Calculated properties

[r2SCAN+rVV10] siloxane-terminated α-quartz SiO2(0001), bare, etch step (*O)SiF3 + H2O(g) → *OH + SiF3(OH)(g) (H2O breaking the last Si-O back bond; once the site has reacted with 3 HF), simulation cell of 1.44 nm²: Si-O distance at the transition state (a bond that the reaction forms) = 1.73 Å, O-H distance at the transition state (a bond that the reaction forms) = 1.25 Å, O-H distance at the transition state (a bond that the reaction breaks) = 1.18 Å, Si-O distance at the transition state (a bond that the reaction breaks) = 1.91 Å, lower bound on the transition state's imaginary frequency = 1060 cm-1
[r2SCAN+rVV10] bare rutile TiO2(110), reaction SiH3(NiPr2) → SiH3* + NiPr2* (dissociative adsorption), A = 1.15 nm² per surface cell (remark: sensitive to the slab's thickness): Si-O distance at the transition state (a bond that the reaction forms) = 1.82 Å, N-Ti distance at the transition state (a bond that the reaction forms) = 2.14 Å, Si-N distance at the transition state (a bond that the reaction breaks) = 2.15 Å, lower bound on the transition state's imaginary frequency = 221 cm-1